DFT results

compound; system; theory; remark; result
SiH2I2* → SiHI2* + H* on Si-terminated IrSi(011) (b < a < c) with 5.1 F nm⁻² preadsorbed; surface cell area 1.57 nm²; harmonic transition-state theory on optB88-vdW//rev-vdW-DF2; "the same calculation in rev-vdW-DF2 missed its lab check on clean surfaces' barriers; it may split as it lands; the saddle is mainly another motion than the bond's breaking"; "log10 of the forward rate coefficient in s⁻¹ at 200 °C 11.1; log10 of the forward rate coefficient in s⁻¹ at 300 °C 11.3; log10 of the forward rate coefficient in s⁻¹ at 400 °C 11.4"
surface reaction Ir(hfac)(CO)2* -> Ir(CF3C(O)CC(CF3)O)(CO)2* + H* over the (211) facet of Ir precovered with 7.7 O per nm²; 1.82 nm² cell, hfac: hexafluoroacetylacetonate; harmonic transition-state theory on RPBE//rev-vdW-DF2; "the barrier may be far too high, as the path may not begin at the reactant's lowest pose; may be too fast, as any rise to the separated fragments isn't counted; the reactant is unbound in this method, so this means little"; "log10 of the forward rate coefficient in s⁻¹ at 200 °C -27.3; log10 of the forward rate coefficient in s⁻¹ at 300 °C -20.4; log10 of the forward rate coefficient in s⁻¹ at 400 °C -15.5"
reaction TaCp2(NH)* → TaCp2* + NH* on N-terminated ε-TaN(10-11); -; harmonic transition-state theory on optB88-vdW//rev-vdW-DF2; the same calculation in rev-vdW-DF2 missed its lab check on barriers; "log10 of the forward rate coefficient in s⁻¹ at 200 °C 4.4; log10 of the forward rate coefficient in s⁻¹ at 300 °C 5.9; log10 of the forward rate coefficient in s⁻¹ at 400 °C 7.0; log10 of the site-normalized backward rate constant in s⁻¹ at unit coverages, 300 °C 1.7"
dissociation of adsorbed RhCl(PF3)2 to adsorbed RhCl(PF3) and PF3 on the Rh(211) surface with NH preadsorbed at a coverage of 7.9 nm⁻²; surface cell area 1.78 nm²; harmonic transition-state theory on optB88-vdW//rev-vdW-DF2; "the same calculation in rev-vdW-DF2 missed its lab check on clean surfaces' barriers; an adsorbed state may be short-lived; it may split as it lands; the saddle has no imaginary mode on a rigid slab; may be too fast, as any rise to the separated fragments isn't counted"; "log10 of the forward rate coefficient in s⁻¹ at 200 °C 10.5; log10 of the forward rate coefficient in s⁻¹ at 300 °C 10.6; log10 of the forward rate coefficient in s⁻¹ at 400 °C 10.8"